Computed values

Formula  Case  Theory  Remark  Stable charge with the Fermi level at the VBM of monolayer WSe2 [e]  Stable charge with the Fermi level at the CBM of monolayer WSe2 [e]
O vacancy with added N near the interface of amorphous HfO2 on monolayer WSe2  distance from interface 1 into the amorphous HfO2: 2.0 Å  HISS  one site in one model; shallow levels aren't counted; includes a wider rearrangement of the stack  1  -1